Computed values

Crystal, Space group, Method, Result
Cu₃Pt₃NiSn, Amm2, SevenNet-l3i5 (machine-learned potential), Voigt–Reuss–Hill shear modulus 44.62 GPa; Hill-averaged Young's modulus 123.1 GPa; Poisson's ratio νH in the Hill approximation 0.379; polycrystalline longitudinal sound velocity 4.092 km s⁻¹; transverse acoustic velocity vT in polycrystalline form 1.806 km s⁻¹; θD from elastic constants 249.1 K
Cd₃PbS₃Se, Amm2, DFT (PBEsol), me* 0.20 m₀